DFT results

Crystal & Symmetry & System & Method & Result \\
\hline
tetragonal HfTaB$_{2}$ & P4/mmm & at the lattice parameters of HfTaC$_{2}$ & MACE-MPA-0 (machine-learned potential) & elastic constant C44 93.38 GPa; Poisson's ratio (Hill average) 0.309; longitudinal speed of sound in a polycrystal 6.503 km/s; transverse speed of sound in a polycrystal 3.418 km/s; elastic Debye temperature 500.0 K \\
cubic TaPt$_{3}$ & Pm$\bar{3}$m & - & r²SCAN & elastic constant C44 70.48 GPa; Poisson's ratio (Hill average) 0.380; longitudinal speed of sound in a polycrystal 4.325 km/s; transverse speed of sound in a polycrystal 1.903 km/s; elastic Debye temperature 255.7 K \\
trigonal HfW$_{2}$Mo$_{3}$C$_{6}$ & P3m1 & - & MACE-MPA-0 (machine-learned potential) & elastic constant C44 104.6 GPa; Poisson's ratio (Hill average) 0.323; longitudinal speed of sound in a polycrystal 6.925 km/s; transverse speed of sound in a polycrystal 3.542 km/s; elastic Debye temperature 536.4 K \\
epsilon-InSe & - & - & optB88-vdW & elastic constant C44 8.51 GPa \\